Calculated properties

CHC on Ni(111), 0.85 nm² cell; rev-vdW-DF2; work function at a coverage of 1.2 per nm²: 5.10 eV; mean net charge per adsorbate from Bader analysis, coverage 1.2 per nm²: -0.67 e; work function at a coverage of 2.4 per nm²: 4.89 eV; mean net charge per adsorbate from Bader analysis, coverage 2.4 per nm²: -0.68 e; work function at a coverage of 3.5 per nm²: 4.67 eV; mean net charge per adsorbate from Bader analysis, coverage 3.5 per nm²: -0.68 e
CHC/t-WSi2(112), Si-terminated surface, 1.24 nm² cell; rev-vdW-DF2 (remark: the surface itself rearranges); work function at a coverage of 11.3 per nm²: 3.57 eV; mean net charge per adsorbate from Bader analysis, coverage 11.3 per nm²: -1.83 e; work function at a coverage of 12.9 per nm²: 3.55 eV; mean net charge per adsorbate from Bader analysis, coverage 12.9 per nm²: -1.80 e
an adlayer of atomic H on Mo(111), 1.2 nm² cell; rev-vdW-DF2 (remark: at best metastable in rev-vdW-DF2); work function at a coverage of 23.3 per nm²: 5.55 eV; mean net charge per adsorbate from Bader analysis, coverage 23.3 per nm²: -0.33 e
nickel monosilicide (Pnma), suspended (010)-oriented film, 1.84 nm in thickness,, 11 atomic layers, with 3.5 H atoms/nm² adsorbed in an ordered layer on the top face; RPBE on rescaled r²SCAN geometries (remark: this method missed its lab check on elements' work functions); mean work function φ (upper and lower surfaces): 4.62 eV
Cu (Fm-3m), free-standing 3.92 nm thick (111) film, 19 atomic layers; r2SCAN (remark: this method missed its lab check on elements' work functions); work function Φ: 4.82 eV
adlayer of atomic Si on Si-terminated MnP-type RhSi(011) (axes b < a < c), 1.58 nm² cell; rev-vdW-DF2 (remark: lies above a mixture of thinner and denser layers in rev-vdW-DF2); work function at a coverage of 5.1 per nm²: 4.71 eV; mean net charge per adsorbate from Bader analysis, coverage 5.1 per nm²: 0.27 e
RuAl (110) surface, bare before adsorption, with 12.0 × 10¹⁴ S atoms/cm² adsorbed, 1.00 nm² cell; r²SCAN+rVV10 (remark: a rebuilt layer, which a real surface needn't reach; r2SCAN+rVV10's magnetism here may be an artefact; this method missed its lab check on level shifts); Φ: 6.19 eV; change in surface work function compared with the surface before modification: 1.35 eV
platinum monosilicide (Pnma), suspended (100)-oriented film, 0.56 nm in thickness,, 8 atomic layers, both faces Si-terminated and cut 0.96 Å above the next Pt layer; RPBE on rescaled r²SCAN geometries (remark: this method missed its lab check on elements' work functions); work function Φ: 4.98 eV
bare Al(110) following iodine adsorption, 2.2 × 10¹⁴ cm⁻² I added, 0.90 nm² cell; r²SCAN+rVV10 (remark: this method missed its lab check on level shifts); Φ: 4.34 eV; change in surface work function compared with the surface before modification: 0.16 eV
I/IrSi(011), Si-terminated, axes b < a < c, 1.57 nm² cell; rev-vdW-DF2; work function at a coverage of 10.2 per nm²: 4.83 eV; mean net charge per adsorbate from Bader analysis, coverage 10.2 per nm²: -0.13 e
an adlayer of CH3 on Mo/N-terminated β-Mo2N(001), 1.08 nm² cell; rev-vdW-DF2; work function at a coverage of 9.3 per nm²: 4.84 eV; mean net charge per adsorbate from Bader analysis, coverage 9.3 per nm²: -0.37 e; work function at a coverage of 11.1 per nm²: 4.91 eV; mean net charge per adsorbate from Bader analysis, coverage 11.1 per nm²: -0.34 e
C2H5 on Rh(111), 1.01 nm² cell; rev-vdW-DF2; work function at a coverage of 1.0 per nm²: 5.04 eV; mean net charge per adsorbate from Bader analysis, coverage 1.0 per nm²: -0.07 e; work function at a coverage of 2.0 per nm²: 4.78 eV; mean net charge per adsorbate from Bader analysis, coverage 2.0 per nm²: -0.09 e; work function at a coverage of 3.0 per nm²: 4.58 eV; mean net charge per adsorbate from Bader analysis, coverage 3.0 per nm²: -0.11 e
ruthenium (10-11) substrate carrying an adsorbed layer of atomic aluminum, 0.93 nm² cell; rev-vdW-DF2; work function at a coverage of 1.1 per nm²: 4.91 eV; mean net charge per adsorbate from Bader analysis, coverage 1.1 per nm²: 1.17 e; work function at a coverage of 4.3 per nm²: 4.41 eV; mean net charge per adsorbate from Bader analysis, coverage 4.3 per nm²: 1.12 e; work function at a coverage of 7.6 per nm²: 4.26 eV; mean net charge per adsorbate from Bader analysis, coverage 7.6 per nm²: 1.05 e
PtAl intermetallic (P2_13), suspended (100)-oriented film, 0.49 nm in thickness,, 4 atomic layers, both faces Al/Pt-terminated and cut 0.92 Å above the next Al/Pt layer; r2SCAN (remark: this method missed its lab check on elements' work functions); work function Φ: 4.78 eV
single Au atom on suspended pristine graphene, 4% biaxial tension applied, where it lands, in a periodic sheet of 72 atoms; r²SCAN+rVV10; E_vac − EF on the atom's side: 4.81 eV
tungsten (110) substrate carrying an adsorbed layer of atomic fluorine, 1.14 nm² cell; rev-vdW-DF2; work function at a coverage of 16.7 per nm²: 6.24 eV; mean net charge per adsorbate from Bader analysis, coverage 16.7 per nm²: -0.64 e; work function at a coverage of 17.6 per nm²: 6.36 eV; mean net charge per adsorbate from Bader analysis, coverage 17.6 per nm²: -0.64 e; work function at a coverage of 19.3 per nm²: 6.80 eV; mean net charge per adsorbate from Bader analysis, coverage 19.3 per nm²: -0.62 e
one Li atom on free-standing graphene with a trivacancy, where it lands, in a periodic sheet of 69 atoms; r²SCAN+rVV10; E_vac − EF on the atom's side: 4.59 eV
bare Ir(111) following iodine adsorption, 3.9 × 10¹⁴ cm⁻² I added, 0.76 nm² cell; RPBE//r²SCAN+rVV10 (remark: r2SCAN+rVV10 missed its lab check on level shifts); Φ: 3.96 eV; change in surface work function compared with the surface before modification: -1.40 eV
adlayer of TiCp on Si-terminated C49-TiSi2(021) (axes a < c < b), 1.9 nm² cell; rev-vdW-DF2; work function at a coverage of 0.5 per nm²: 4.65 eV; mean net charge per adsorbate from Bader analysis, coverage 0.5 per nm²: 0.81 e; work function at a coverage of 1.1 per nm²: 4.46 eV; mean net charge per adsorbate from Bader analysis, coverage 1.1 per nm²: 0.78 e; work function at a coverage of 1.6 per nm²: 4.32 eV; mean net charge per adsorbate from Bader analysis, coverage 1.6 per nm²: 0.76 e
fully strained (unrelaxed in-plane) epitaxial Ag layer on Pd(111), 2 monolayers; r²SCAN+rVV10 (remark: the program warned about an electronic state; the slab's magnetism may be an artefact); Φ: 4.64 eV; minimum first-layer–substrate Pd distance: 2.81 Å; average Bader charge of the first-layer atoms: 0.08 e; surface-layer spin moment per atom, magnitude, from Hirshfeld analysis: 0.01 μB; top-layer εd relative to EF: -4.61 eV
Nb adlayer on the Si-terminated NbSi2(10-12) surface, 1.53 nm² cell; rev-vdW-DF2; work function at a coverage of 0.7 per nm²: 4.56 eV; mean net charge per adsorbate from Bader analysis, coverage 0.7 per nm²: 0.64 e
an adlayer of atomic I on Si-terminated TaSi2(10-12), 1.53 nm² cell; rev-vdW-DF2 (remark: the surface itself rearranges); work function at a coverage of 7.9 per nm²: 4.93 eV; mean net charge per adsorbate from Bader analysis, coverage 7.9 per nm²: -0.37 e
pseudomorphic Pd on Zr(0001), 3 monolayers; r²SCAN+rVV10 (remark: the slab's magnetism may be an artefact); Φ: 4.85 eV; minimum first-layer–substrate Zr distance: 2.70 Å; surface-layer spin moment per atom, magnitude, from Hirshfeld analysis: 0.41 μB; top-layer εd relative to EF: -1.58 eV
scandium trialuminide (Pm-3m), suspended (100)-oriented film, 1.02 nm in thickness,, 5 atomic layers, both faces Al-terminated, with 6 Cl atoms/nm² adsorbed in an ordered layer on the top face; PBEsol on rescaled r²SCAN geometries (remark: this method missed its lab check on elements' work functions); mean work function φ (upper and lower surfaces): 4.22 eV